Within a mean-field microkinetic model on r²SCAN+rVV10//rev-vdW-DF2 (worse than guessing on published processes), thermal-mode ALD Mo on Mo(110) (precursor: MoF₅, co-reactant: B₂H₆) (doses: 10 Pa for 2 s then 100 Pa for 10 s, with 5 s purges) (remark: this model missed its lab check; no growth of Mo, with solid MoB2 favoured; that may be false, as this functional puts deposition too far uphill) is found to have a net per-cycle Mo growth at 100 °C of 0.0074 atoms/nm².